crystal  symmetry  theory  remark  ΔHf [eV/atom]
Sn4Se5S  P2/m  rVV10  -  -0.40
AlB5P5As  No. 6  AM05  doubtful: it includes the strain energy of another functional's geometry  -0.21